Simulation summary

HSE predicts that a S atom occupying an O lattice site (6-fold site) in monoclinic Ca4O3F2 (space group C2/m, No. 12) (substitution level 1/9) has a computed largest E_g near the Fermi energy of 4.868 eV and a computed energy separation between the highest filled and lowest empty states of 4.868 eV.
DFT-LDA predicts that Ga substituting for In in InPS2Se2 (space group P1) (1 in 6) has a computed largest E_g near the Fermi energy of 1.757 eV and a computed energy separation between the highest filled and lowest empty states of 1.757 eV.
HSEsol predicts that a Fe atom occupying a Pt lattice site in a sheet of platinum(IV) sulfide (with 25% iron) (remark: doubtful: the cells may be in different spin or electronic states, so their differences needn't come from the stated change) has a computed largest E_g near the Fermi energy of 0.216 eV and a computed energy separation between the highest filled and lowest empty states of 0.000 eV.
HSE predicts that a Zn atom occupying a Ga lattice site in tetragonal Ga2SiS (space group I-42d, No. 122) (substitution level 1/20) has a computed largest E_g near the Fermi energy of 1.218 eV, a computed energy separation between the highest filled and lowest empty states of 0.392 eV, a M_tot per cell of 1 μ_B and a highest spin magnetic moment among all atomic sites of 0.142 μ_B.